Formula  Symmetry  System  Functional  Remark  Result  experiment
rhombohedral InS2Sm  R-3m  -  DFT-HSE06  without spin-orbit coupling  hole Fermi surface complexity factor (HSE06) 1.2; smallest eigenvalue of the HSE06 hole effective mass tensor 0.17 m0; largest principal hole effective mass (HSE06) 0.50 m0; minimum vertical separation between the two highest valence bands near the VBM (HSE06) 1.62 eV; assured HSE06 complexity factor for holes 1.2; assured hole density-of-states effective mass (HSE06) 0.34 m0  -
orthorhombic BNbW (311) surface  Fmmm  -  DFT-r2SCAN  -  γ_surf 3.19 J/m^2  -
triclinic Fe15GdInO48Si15  P1  -  r2SCAN+U  the magnetic order is undecided  net magnetization 0.06 μB/atom  -
tetragonal Ta2Te  P4/nmm  -  r2SCAN+rVV10  -  bulk modulus 73 GPa  -
Cs2CuVSe4  Fddd  Zn on Cu's site  the study of a defect (r2SCAN+rVV10, against HSE06's band edges)  -  ΔH_f of the defect at E_F = E_VBM + E_g/2 in its most favorable growth limit 0.44 eV  -
monoclinic Cu8Ge3  C2/m  -  DFT-r2SCAN  -  bulk modulus 136 GPa  -
tetragonal ordered Ta0.5Nb0.5C  I4_1/amd  -  DFT-r2SCAN  -  density 11.06 g/cm^3; energy relative to the most stable decomposition products 22 meV atom⁻¹; atomization energy per atom 8.07 eV/atom; DOS at the Fermi level 0.32 per eV per atom  -
tetragonal CuO4Rh2 (001) surface  -  -  DFT-r2SCAN  -  γ_surf 1.28 J/m^2  -
tetragonal Al4BaRh4  P4/mmm  -  DFT-r2SCAN  -  ΔE_f -0.85 eV/atom  -
K6Ir2O9  Cm  -  DFT-r2SCAN  -  mass of O2 liberated in step 1 per unit mass of starting material 2.1 %  -
tetragonal B2Co5Mg2Si  P4/mbm  -  DFT-r2SCAN  -  G-modulus 133 GPa; Young's modulus E 329 GPa  -
monoclinic HgSe  C2/c  -  r2SCAN+rVV10  -  calculated energy gap 0.67 eV  HgSe (F-43m): band gap 0.0 eV (zero-gap material)
cubic ordered W0.5Mo0.5O3 (100) surface  P-43m  -  DFT-r2SCAN  may be polar  γ_surf 1.62 J/m^2  -
orthorhombic AlCaCoO4  Pnma  -  DFT-HSE06  -  calculated energy gap 3.91 eV  -
cubic Al3Pa  Pm-3m  compare: structure  RPBE  -  V_0 (RPBE) 20.31 Å^3/atom; formation energy computed using the RPBE functional -0.266 eV/atom  -
tetragonal Ba11Ir4O24  I4_1/a  -  DFT-r2SCAN  the magnetic order is undecided  net magnetization 0.00 μB/atom  -
monoclinic AsP4Y  P2_1/m  -  DFT-r2SCAN  -  G-modulus 44 GPa; Young's modulus E 110 GPa  -
orthorhombic Ac2InNiPd  Pmc2_1  -  DFT-r2SCAN  -  bulk modulus 62 GPa  -
orthorhombic Co2IrRu2Sc12Sn  Immm  -  DFT-r2SCAN  -  density 5.38 g/cm^3; energy relative to the most stable decomposition products 24 meV atom⁻¹; atomization energy per atom 4.97 eV/atom; DOS at the Fermi level 0.68 per eV per atom  -
Rh4SnBi4Sb3  P1  -  r2SCAN+rVV10  -  cell volume per atom 23.2 Å^3/atom  -
Pd5Te8  P-3m1  -  r2SCAN+rVV10  -  density 8.17 g/cm^3; atomization energy per atom 3.58 eV/atom; DOS at the Fermi level 0.509 per eV per atom  -
monoclinic B2Be3N8Si3  Pc  -  DFT-HSE06  -  cell volume per atom 7.6 Å^3/atom  -
ScCoRhGa  F-43m  (110) surface  DFT-r2SCAN  -  γ_surf 1.76 J/m^2  -
orthorhombic MgO16Ta6  Pmm2  -  DFT-r2SCAN  -  ΔE_f -3.06 eV/atom  -